DFT results

r²SCAN run on HfTi2GeO8 (Pmm2), silicon-for-germanium substitution, site fraction 1/4 finished: lattice parameter a = 3.779 Å, lattice constant b = 3.786 Å, c = 9.832 Å, average of the 6 shortest interatomic distances from the doping site = 1.827 Å, relative change in volume per atom = -0.998 %
optB86b-vdW run on Ce5Fe2B6 (R-3m), neutral vacancy on the cerium sublattice (17-fold site), 52-atom cell, chemical potentials of the pure elements (remark: doubtful: it includes the strain energy of another functional's geometry) finished: formation energy = 2.2 eV
r²SCAN run on LaAu2 (Imma), (110) slab, 3.9 Å thick layer finished: density of states within about 0.2 eV of the Fermi energy = 0.786 states/eV per atom
GGA-PBEsol run on TaNiGe (P-62m), neutral tantalum-on-nickel antisite, cell size N_atoms = 27 finished: density of states within about 0.4 eV of the Fermi energy = 0.585 states/eV per atom
PBEsol+DMFT run on CuCoAs (P4/nmm) finished: highest long-lived on-site d-electron moment in the paramagnetic (PM) phase = 0.235 Bohr magnetons, largest instantaneous d-shell magnetic moment = 1.403 Bohr magnetons
r²SCAN run on Pt7ZnSi2 (I4/mmm), (100) surface, 5.9 Å film finished: density of states within about 0.2 eV of the Fermi energy = 0.539 states/eV per atom
LDA run on Ag3SiTe4 (I-42m), arsenic-for-silicon substitution, site fraction 1/5 (remark: doubtful: it includes the strain energy of another functional's geometry) finished: substitution energy E_sub = 0.6 eV
GGA-PBEsol run on Au3Sn2Sb (C2/c), (110) slab, 13.1 Å thick layer finished: calculated VBM–CBM gap = 0.0 eV